{"compound": "NaTlGeF6", "space_group": "F-43m", "system": "(110) surface, 11.7 Å film", "method": "LDA", "ionization potential [eV]": 7.86}